First-principles data

HfO₈Zr₃ (P4̄m2), +1.6% biaxial strain in the (110) plane; DFT-PBEsol; mean atomic volume 11.3 Å³ per atom